Calculated properties

Task: estimate the r2SCANh result for wollastonite (CaSiO3) (P-1).
Answer: net moment 0.00 μB/atom

Q: What does r2SCAN give for Pd₄Ca₃Ge₄ (Immm, #71)?
A: The net moment is 0.00 μB/atom.

Q: What does r2SCAN give for Hf4ZrN4 (I4/m)?
A: The net moment is 0.00 μB/atom.

Q: What does r2SCAN give for Ru₃Hf₂Y (P3̄m1, #164)?
A: The net moment is 0.00 μB/atom.

Q: What does r2SCAN give for AlFe₃Sc₂ (P6₃/mmc, #194)?
A: The net moment is 0.00 μB/atom.

Task: estimate the r2SCAN+U+rVV10 result for MnBiCsCl₆ (P312, #149) (remark: the magnetic order is undecided).
Answer: net moment 0.56 μB/atom

Task: estimate the r2SCAN+rVV10 result for ZrY₃O (P4/mmm, #123).
Answer: net moment 0.00 μB/atom

Task: estimate the r2SCAN result for W₂Ta₅ (I4/mmm, #139).
Answer: net moment 0.00 μB/atom

Task: estimate the r2SCAN+rVV10 result for HgZr₃O (Pm3̄m, #221) (remark: the magnetic order is undecided).
Answer: net moment 0.00 μB/atom

Task: estimate the r2SCAN result for Be₃ZnSe₄ (P4̄3m, #215).
Answer: net moment 0.00 μB/atom

Q: What does r2SCAN+rVV10 give for wurtz-stannite Ag2HgGeS4 (Pmn21)?
A: The net moment is 0.00 μB/atom.

Task: estimate the r2SCAN+rVV10 result for SbO(PO4) (C2/c).
Answer: net moment 0.00 μB/atom

Q: What does r2SCAN give for Ga₂CaN₂ (R3̄m, #166)?
A: The net moment is 0.00 μB/atom.

Q: What does r2SCAN+rVV10 give for Bi2InS4 (R-3m)?
A: The net moment is 0.00 μB/atom.

Q: What does r2SCAN give for TbNb6Sn6 (P6/mmm) (remark: 4f moments left out)?
A: The net moment is 0.00 μB/atom.

Task: estimate the r2SCAN result for Ga6MoO12 (R-3).
Answer: net moment 0.00 μB/atom

Task: estimate the r2SCAN+U result for Li3NiFe4O8 (P1).
Answer: net moment 0.00 μB/atom

Task: estimate the revTPSS result for Mn3Al4 (I4/mmm) (remark: the magnetic order is undecided).
Answer: net moment 0.07 μB/atom

Q: What does r2SCAN give for HfBa₂S₄ (I4/mmm, #139)?
A: The net moment is 0.00 μB/atom.

Task: estimate the r2SCAN result for NiTiMg (P4/nmm, #129).
Answer: net moment 0.00 μB/atom

Task: estimate the r2SCAN+U result for Ba3Ru2O9 (C2/c).
Answer: net moment 0.00 μB/atom

Task: estimate the r2SCAN result for Ni₈Ge₂B₃ (Pmmn, #59).
Answer: net moment 0.00 μB/atom

Q: What does r2SCAN give for IrHf₂N₂ (I4/mmm, #139)?
A: The net moment is 0.00 μB/atom.

Q: What does r2SCAN give for Sc₃N₂ (R3̄m, #166)?
A: The net moment is 0.00 μB/atom.